First-principles data

[DFT (r2SCAN)] Y₃Ag₃Ga₈ [C2/m], Ti_{Y} (17-fold site), 1/6 substitution: unit-cell parameter a = 13.48 Å, b-axis length = 9.515 Å, unit cell dimension c = 4.241 Å, mean distance between the dopant and its 17 nearest neighbours = 3.208 Å, relative change in volume per atom = -1.799 %
[TM] TiWP2 [P-3m1], (11-20) surface, 11.2 Å film (remark: doubtful: it includes the strain energy of another functional's geometry): γ_surf = 2.22 J/m²
[hybrid DFT (HSE06)] Sc₂AgGa₂ [P4/mbm], (100) slab, film thickness 13.4 Å: calculated band gap Eg = 0.00 eV
[DFT-PBEsol] perovskite SmRhO₃, (100) slab, film thickness 5.7 Å: γ_surf = 1.30 J/m²
[DFT (r2SCAN)] CaPd₂GeSi [I4mm], (100) slab, film thickness 4.2 Å (remark: doubtful): mean density of states in a window of roughly ±0.2 eV centred on EF = 0.581 states/eV per atom
[PET-OMat-S (machine-learned potential)] Pd₄Pt₂CoAl₂ [Cm]: polycrystalline shear wave velocity = 2.074 km s⁻¹, Debye temperature ΘD from the average sound velocity = 285.0 K
[hybrid DFT (HSE06)] PdAu₁₂Ag₃ [P4/mmm], neutral V_{Ag} (site 1 of 2), 32-atom supercell: mean density of states in a window of roughly ±0.4 eV centred on EF = 0.262 states/eV per atom
[DFT-PBEsol] Ru₃ZnSi₂ [P4/mmm], (110) slab, film thickness 8.2 Å: mean density of states in a window of roughly ±0.2 eV centred on EF = 0.788 states/eV per atom
[DFT-PBEsol] Cu₂NiAlTe₄ [I4̄2m]: formation enthalpy = -0.13 eV per atom
[N12] CdGePAs [Cc] (remark: doubtful: the gap is so narrow that the bands may be inverted): CBM effective mass = 0.03 m₀
[DFT (r2SCAN)] Fe₉CoPt₂ [P4/mmm], Ag_{Fe} (site 3 of 4), 1/18 substitution: mean density of states in a window of roughly ±0.4 eV centred on EF = 0.546 states/eV per atom, spin polarization around the Fermi energy = -53.75 %, total magnetic moment per cell = 53.52 μB, max. atomic spin moment ms = 3.082 μB
[v2-sregTM] PtNiGe [P4/nmm], neutral Ni vacancy, 24-atom cell: mean density of states in a window of roughly ±0.4 eV centred on EF = 0.227 states/eV per atom
[GAM] Mg₂YGa₄ [C2/c], (100) slab, film thickness 8.1 Å: electron work function = 3.78 eV
[hybrid DFT (HSE06)] CaHF [F4̄3m]: calculated band gap Eg = 6.18 eV
[hybrid DFT (HSE06)] MgCd₃Hg₄Te₈ [Pm], Bi_{Hg} (site 1 of 4), 1/8 substitution (remark: doubtful): substitution energy E_sub = 1.66 eV
[DFT (r2SCAN)] HfZrMo [I4mm], (100) surface, 6.7 Å film: nearest-neighbor distance averaged over all atoms = 2.699 Å, distance between the top and bottom atomic planes of the slab = 5.058 Å, minimum interatomic distance = 2.649 Å